Simulation summary

formula  symmetry  theory  remark  net spin moment [Bohr magnetons per atom]  experiment
KMn2SbTe  I4mm  DFT-r2SCAN  -  0.00  -
Ti2Ge3O10  P1  DFT-r2SCAN  -  0.00  -
Li5Mn4N6  Cm  DFT-r2SCAN  -  0.00  -
NaFeSe2  I-42d  DFT-r2SCAN  -  0.00  -
YIG (Y3Fe5O12)  C2  r2SCAN+U  the magnetic order is undecided  0.25  Y3Fe5O12 (garnet, Ia-3d): saturation moment per atom = 0.25 μB (0 K)
HfTi4Nb2Ga2  I4/mmm  DFT-r2SCAN  -  0.00  -
V3Re5B4  Amm2  DFT-r2SCAN  -  0.00  -
BaGe2S5  C2  r2SCANh  -  0.00  -
HfZrSi4  I-4m2  DFT-r2SCAN  -  0.00  -
sodium orthothiosilicate (Na4SiS4)  P-42_1c  DFT-r2SCAN  -  0.00  -
NbNiAl  Cmcm  r2SCAN+rVV10  the magnetic order is undecided  0.27  -
Ni3Si5B  P3m1  DFT-PBE  -  0.00  -
LiGa2BrCl6  C2  r2SCAN+rVV10  -  0.00  -
NdScN2  R-3m  DFT-PBE  4f moments left out  0.00  -
cesium hexachlororhenate (Cs2ReCl6)  Fm-3m  DFT-r2SCAN  -  0.00  -
RbAgF2  I4/mcm  DFT-r2SCAN  -  0.00  -
NbS2Br2  C2/m  r2SCAN+rVV10  -  0.00  -
KPt2Te3  R-3m  DFT-r2SCAN  -  0.00  -
Co2FeSb3O12  P2_1/c  r2SCAN+U  -  0.00  -
AgBa2InTe4  I-42m  DFT-r2SCAN  -  0.00  -
lutetium bromide (LuBr3)  R-3  r2SCAN+D4  -  0.00  -
cobalt(II) sulfide (CoS)  P4_2/mnm  DFT-r2SCAN  -  0.00  -
FeNi3C  Pm-3m  DFT-r2SCAN  -  0.91  -
RaBa3Ta2O9  P-3m1  DFT-r2SCAN  -  0.00  -
CsCO2N4  P-1  DFT-r2SCAN  -  0.00  -
Ni6Fe3Si3O16  C2  DFT-HSE06  -  0.57  -
AlOs2O6  P21/m  DFT-r2SCAN  the magnetic order is undecided  0.09  -
Ra2YBiO6  Fm-3m  DFT-r2SCAN  -  0.00  -
Cs3SrCa2Bi3  Cmme  DFT-PBE  -  0.00  -
MgRhGa  P4/nmm  DFT-r2SCAN  -  0.00  -
vanadium oxydibromide (VOBr2)  Imm2  DFT-PBE  -  0.00  -
NbOs2  P6_3/mmc  DFT-r2SCAN  -  0.00  -